## H-covered GaN(0001)-2×2 with N adatoms, neutral Sc atom on Ga's site, 1.05 nm² cell
r2SCAN+rVV10 results
mean length of the Sc atom's bonds to the host (in the top atomic layer (a covered site)): 2.04 Å
mean length of the Sc atom's bonds to the host (in the top atomic layer (a site that bears an adatom)): 2.12 Å
⟨d(Sc–host)⟩ for Sc in atomic layer 3: 2.13 Å
mean length of the Sc atom's bonds to the host (in the fifth atomic layer): 2.06 Å